Formula; Symmetry; Case; Method; Remark; Binding energy Eb between the vacancy and the O interstitial (zero-point vibrations omitted, positive if binding is favourable) [eV]; Trapping energy of interstitial oxygen at the vacancy (positive if trapping is favourable, including r2SCAN zero-point energy) [eV]
tantalum diboride (TaB2); P6/mmm; O at a vacancy trap on the Ta sublattice, O in 2-fold B coordination; r²SCAN+rVV10 on rescaled r²SCAN geometries; "not checked against measurements; the real crystal is probably full of vacancies, unlike this ideal one"; 0.96; 0.98
molybdenum disilicide (MoSi2); I4/mmm; O at a vacancy trap on the Si sublattice, O adjacent to 2 Si and 1 Mo; RPBE on rescaled r²SCAN geometries; not checked against measurements; 1.96; 1.99